Simulation summary

Crystal, Space group, System, Functional, Remark, Result
elpasolite Rb2KCrF6, -, -, DFT (PBE), -, largest atomic spin magnetic moment 2.384 μ_B
RuBiFe2O6, "R3, No. 146", -, HSE06 hybrid DFT, doubtful, theoretical bandgap energy 0.0 eV
ordered Zr0.5Hf0.5GeS4, "Immm, No. 71", -, DFT (PBE), -, crystal density 4.304 g/cm^3; mean nearest-neighbour distance 2.444 Å; a-axis lattice constant 7.226 Å; lattice parameter b 8.362 Å; c-axis length 8.575 Å; average of the 6 shortest interatomic distances from the Hf site 2.528 Å
Ba3ZrTi2O9, "Pmm2, No. 25", strained +1.12% in shear between [100] and [010], r2SCAN meta-GGA, doubtful: the cell may not be fully relaxed, mean nearest-neighbour distance 2.124 Å; smallest first-neighbour distance of oxygen 1.830 Å; longest O bond length in the first coordination shell 2.139 Å